Compound & Case & Functional & Remark & Initial-state Zn 1s core-level binding energy shift relative to the Zn average in the defect-free film [eV] & Initial-state ΔBE(Zn 1s) vs. the same atom without the defect [eV] \\
\hline
amorphous oxide of In and Zn in the atomic ratio 1:3 & Zn atom (bonded to 4 O; 2.81 Å from the defect) at an O vacancy (charge +2; the missing O was bonded to 1 In and 3 Zn; nearest metals Zn at 2.1 Å, Zn at 2.1 Å, In at 2.5 Å, Zn at 2.8 Å and In at 3.3 Å) & r²SCAN & not checked against measurements; a learned potential made the glass; without the cell's charged background, about 0.2 eV higher per unit of positive charge; with the core hole its sign may differ & 0.46 & 0.35 \\
amorphous oxide of In and Zn in the atomic ratio 1:5 & Zn atom (bonded to 4 O; 3.52 Å from the defect) at an O vacancy holding two H (charge +2; as one H on metal and a hydroxyl; the missing O was bonded to 4 Zn; nearest metals Zn at 1.9 Å, Zn at 2.0 Å, Zn at 2.2 Å, Zn at 2.4 Å and Zn at 2.7 Å) & r²SCAN & not checked against measurements; a learned potential made the glass; without the cell's charged background, about 0.2 eV higher per unit of positive charge; with the core hole its sign may differ & 0.16 & 0.20 \\
amorphous oxide of Ga and Zn in the atomic ratio 1:2 & Zn atom (bonded to 5 O; 2.96 Å from the defect) at an O vacancy holding one H (charge -1; as H on metal; the missing O was bonded to 1 Ga and 2 Zn; nearest metals Zn at 1.5 Å, Ga at 1.6 Å, Zn at 1.9 Å, Ga at 3.2 Å and Zn at 3.2 Å) & r²SCAN & not checked against measurements; a learned potential made the glass; metals trap two of the electrons, and in HSE06 such forms are almost never as stable as charge +1; without the cell's charged background, about 0.2 eV higher per unit of positive charge; with the core hole its sign may differ & -0.11 & 0.01 \\
amorphous In-Ga-Zn-O (In:Ga:Zn = 1:3:2) & Zn atom (bonded to 4 O; 3.18 Å from the defect) at an O vacancy with one H 2.1 Å away (charge -1; as H on metal; the missing O was bonded to 1 In, 1 Ga and 1 Zn; the metals nearest to the vacant site are Zn at 1.5 Å, Ga at 1.6 Å, In at 2.4 Å, Ga at 3.1 Å and Zn at 3.3 Å) & r²SCAN & not checked against measurements; a learned potential made the glass; the structure isn't a minimum in HSE06; metals trap two of the electrons, and in HSE06 such forms are almost never as stable as charge +1; without the cell's charged background, about 0.2 eV higher per unit of positive charge; with the core hole its sign may differ & 0.09 & 0.10 \\
amorphous oxide of In and Zn in the atomic ratio 1:2 & Zn atom (bonded to 3 O and 1 H; to 4 O without the defect; 1.76 Å from the defect) at an O vacancy with two H 4.3 Å away (charge 0; as two H on metals; the missing O was bonded to 4 In; the metals nearest to the vacant site are In at 2.2 Å, In at 2.7 Å, In at 2.7 Å, In at 2.9 Å and Zn at 3.0 Å) & r²SCAN & not checked against measurements; a learned potential made the glass; includes a lasting rearrangement of the glass; with the core hole its sign may differ & 0.06 & -0.39 \\
amorphous oxide of In and Zn in the atomic ratio 1:1 & Zn atom (bonded to 3 O; to 4 O without the defect; 1.60 Å from the defect) at an O vacancy with one H 3.4 Å away (charge -1; as H on metal; the missing O was bonded to 3 In and 1 Zn; the metals nearest to the vacant site are Zn at 1.6 Å, In at 1.9 Å, In at 1.9 Å, In at 2.8 Å and In at 3.4 Å) & r²SCAN & not checked against measurements; a learned potential made the glass; it may ionize in a larger cell; metals trap two of the electrons, and in HSE06 such forms are almost never as stable as charge +1; without the cell's charged background, about 0.2 eV higher per unit of positive charge; with the core hole its sign may differ & 0.88 & 0.67 \\
amorphous oxide of Ga and Zn in the atomic ratio 1:5 & Zn atom (bonded to 4 O; 3.12 Å from the defect) at an O vacancy (charge 0; the missing O was bonded to 1 Ga and 3 Zn; nearest metals Ga at 1.5 Å, Zn at 1.6 Å, Zn at 2.7 Å, Zn at 2.8 Å and Zn at 3.1 Å) & r²SCAN & not checked against measurements; a learned potential made the glass; with the core hole its sign may differ & 0.02 & -0.11 \\
low-density amorphous InGaZnO4 (4.75 g/cm³) & Zn atom (bonded to 4 O; 2.66 Å from the defect) at interstitial H (charge -1; as a hydroxyl; nearest metals In at 2.5 Å, Zn at 2.7 Å, Zn at 2.7 Å, In at 3.6 Å and Ga at 3.6 Å) & r²SCAN & not checked against measurements; a learned potential made the glass; metals trap two of the electrons, and in HSE06 such forms are almost never as stable as charge +1; without the cell's charged background, about 0.2 eV higher per unit of positive charge; with the core hole its sign may differ & -0.62 & -0.01 \\
amorphous In-Zn oxide (In:Zn = 5:1) & Zn atom (bonded to 4 O; 3.11 Å from the defect) at interstitial H (charge -1; as H on metal; nearest metals In at 1.9 Å, In at 2.0 Å, In at 2.9 Å, Zn at 3.1 Å and Zn at 3.4 Å) & r²SCAN & not checked against measurements; a learned potential made the glass; usually not the lowest form at this charge; without the cell's charged background, about 0.2 eV higher per unit of positive charge; with the core hole its sign may differ & 0.16 & -0.01 \\
amorphous In-Ga-Zn-O (In:Ga:Zn = 2:1:3) & Zn atom (bonded to 4 O; to 5 O without the defect; 2.51 Å from the defect) at an O vacancy holding two H (charge +2; as one H on metal and a hydroxyl; the missing O was bonded to 2 In and 2 Zn; nearest metals In at 2.1 Å, In at 2.2 Å, Zn at 2.6 Å, Zn at 3.1 Å and Zn at 3.2 Å) & r²SCAN & not checked against measurements; a learned potential made the glass; without the cell's charged background, about 0.2 eV higher per unit of positive charge; with the core hole its sign may differ & 0.51 & 0.49 \\
amorphous In-Ga-Zn-O (In:Ga:Zn = 1:3:6) & Zn atom (bonded to 4 O; 3.69 Å from the defect) at an O vacancy with one H 2.9 Å away (charge -1; as H on metal; the missing O was bonded to 1 Ga and 3 Zn; the metals nearest to the vacant site are Zn at 1.7 Å, Ga at 1.7 Å, Zn at 1.7 Å, Zn at 2.6 Å and Zn at 2.9 Å) & r²SCAN & not checked against measurements; a learned potential made the glass; metals trap two of the electrons, and in HSE06 such forms are almost never as stable as charge +1; without the cell's charged background, about 0.2 eV higher per unit of positive charge; with the core hole its sign may differ & -0.34 & 0.05 \\
amorphous oxide of In and Zn in the atomic ratio 2:1 & Zn atom (neighbours O at 1.91, 1.97, 2.04 and 2.06 Å; nearest metal Zn at 2.89 Å; 3.25 Å from the defect) at interstitial H (charge +1; as a hydroxyl; nearest metals Zn at 2.4 Å, In at 2.6 Å, In at 2.8 Å, In at 2.9 Å and In at 3.0 Å) & r²SCAN & not checked against measurements; a learned potential made the glass; the structure isn't a minimum in HSE06; without the cell's charged background, about 0.2 eV higher per unit of positive charge; with the core hole its sign may differ & 0.62 & 0.32 \\